- SiCl4 adsorbed on a CoSi(100) surface terminated by cobalt and silicon and already carrying 1.9 cyclopentadienyl ligands per square nanometer, A = 1.56 nm²: RPBE//rev-vdW-DF2 (remark: the same calculation in rev-vdW-DF2 missed its lab check on clean surfaces; the clean surface's cell may differ in width) change in adsorption energy from the clean surface (positive if weaker) 0.09 eV
- c-Si, complex of a substitutional Bi impurity and a substitutional Se impurity, net spin moment: 0 μB for charge +1, 1 μB for charge 0: HSE06 hybrid DFT (remark: it has rearranged away from the named sites; from an extrapolated curve; such barriers missed their lab check, and real ones can be far lower) classical capture barrier from the configuration-coordinate curves (electron capture at charge +1) 0.05 eV
- isolated slab with 6 metal-atom layers built from bulk ferroelectric Pca21 ZrO2 in the (010) orientation, polarization along c, 2×1 in-plane cell, no adsorbates, 1 Si-for-Zr substitutions per 54 Å² cell, dopants one cation layer below the surface: r²SCAN on r²SCAN+rVV10 geometries (remark: not checked against measurements) solution energy (taking up α-cristobalite and giving off monoclinic ZrO2) 0.757 eV per Si, change on doping in the vacuum-level step (face near the dopants minus far face) -0.31 eV
- zinc-blende GaAs in F-43m, complex of As-site Si and the Ga vacancy, net spin moment: 0 μB for charge 0, 1 μB for charge -1: HSE06 hybrid DFT (remark: it has rearranged away from the named sites; the same atoms are lower as another defect; one charge is never the lowest (negative U); one vibration describes it poorly; from an extrapolated curve; such values missed their lab check) Huang Rhys factor (charge 0, from the geometry of charge -1) 34